Calculations on Cu2SiSe3 (Imm2) with HSE06 (remark: doubtful: it includes the strain energy of another functional's geometry) yield an energy of formation of -0.41 eV/atom.
Calculations on WRh3 (P63/mmc) with r²SCAN yield an energy of formation of -0.28 eV/atom.
With PET-MAD-S 1.6 (machine-learned potential), we obtain for ZnGa2Po3Te (Cm) an energy of formation of -0.31 eV/atom.
Calculations on a sheet of V2CdCl6 (C2/m) (1 layer) with PET-OMat-S (machine-learned potential) (remark: not the ground state; doubtful: it includes the strain energy of another functional's geometry) yield an energy of formation of -1.32 eV/atom.
With MS-B86bl, we obtain for TaAlSi (P3_212) an energy of formation of -0.32 eV/atom.
With r²SCAN, we obtain for Ti5Ir6Zn (Immm) an energy of formation of -0.88 eV/atom.
With PET-MAD-S 1.6 (machine-learned potential), we obtain for Ti5NbC2 (Pm) an energy of formation of -0.48 eV/atom.
With PET-MAD-S 1.6 (machine-learned potential), we obtain for ordered PdBiTe0.75Se0.25 (R3) an energy of formation of -0.37 eV/atom.
With rVV10, we obtain for a sheet of HfSnPtSe6 (R3) (1 layer) an energy of formation of -0.49 eV/atom.
With r²SCAN, we obtain for Sr3CaPd4Ag4 (Pmm2) an energy of formation of -0.47 eV/atom.
With optB88-vdW, we obtain for Ti2Co3Pt3 (R-3m) an energy of formation of -0.58 eV/atom.
With GGA-PBEsol, we obtain for β′-MoO3 an energy of formation of -1.98 eV/atom. Experimentally, MoO3 (orthorhombic, Pnma) has a formation enthalpy of -745 kJ/mol (298 K).
Calculations on Al2Ge2O7 (Fd-3m) with MACE-MPA-0 (machine-learned potential) yield an energy of formation of -2.09 eV/atom.
With optB88-vdW, we obtain for Sc7Ge2Te2 (Imm2) (remark: doubtful: it includes the strain energy of another functional's geometry) an energy of formation of -0.82 eV/atom.
Calculations on Sr2Pd (I4/mcm) with PET-MAD-S 1.6 (machine-learned potential) yield an energy of formation of -0.40 eV/atom.
With HSE06, we obtain for BaIr (P6_3/mmc) (remark: doubtful: it includes the strain energy of another functional's geometry) an energy of formation of -0.20 eV/atom.
With LDA, we obtain for Rh4CoNi5 (C2/m) (remark: doubtful: it includes the strain energy of another functional's geometry) an energy of formation of 0.10 eV/atom.
Calculations on Ti3Co2Si3 (Cmcm) with BEEF-vdW (remark: doubtful: it includes the strain energy of another functional's geometry) yield an energy of formation of -0.73 eV/atom.
Calculations on a sheet of UB2O6 (C2/c) (1 layer) with r2SCAN+D4 yield an energy of formation of -2.82 eV/atom.
With r²SCAN, we obtain for Na6MgSn2 (C2/m) an energy of formation of -0.20 eV/atom.
With mBEEF, we obtain for a sheet of Li2PdI6 (P-31m) (1 layer) (remark: doubtful: it includes the strain energy of another functional's geometry) an energy of formation of -0.79 eV/atom.
Calculations on SrNi4O8 (R-3m) with mBEEF (remark: doubtful: it includes the strain energy of another functional's geometry) yield an energy of formation of -1.42 eV/atom.
Calculations on Ni3Cu2Ga (Cmmm) with HSE06 (remark: doubtful: it includes the strain energy of another functional's geometry) yield an energy of formation of -0.12 eV/atom.
With PET-MAD-S 1.6 (machine-learned potential), we obtain for InGaBSb3 (Imm2) an energy of formation of 0.12 eV/atom.